Crystal & Space group & Case & Theory & E_vac − EF [eV] \\
\hline
Fe & - & (001)-oriented slab, with a thickness of about 9 Å & PBEsol & 4.40 \\
PtNi4Al5 & No. 123 & (110) facet, 8.2 Å thick & r2SCAN & 4.83 \\